| formula | system | theory | remark | total net spin on gold atoms [electrons] | total net spin on antimony atoms [electrons] | total net spin on silicon atoms [electrons] |
|---|---|---|---|---|---|---|
| Si | gold–antimony defect pair (Au_{Si}–Sb_{Si}), 0 charge state, spin-1, near-C_3v symmetry | PBEsol on HSE06 geometries | the ground state is unsure | 0.31 | 0.02 | 1.67 |